formula; system; method; remark; Franck–Condon relaxation energy in charge state -2 after a vertical transition from charge state -3 [eV]
baddeleyite-type hafnium dioxide; Os_Hf, spin state with total moment 0 μB for defect charge -2 and 1 μB for defect charge -3; HISS; "a lower electronic state was found; one charge is never the lowest (negative U); such values missed their lab check"; 2.35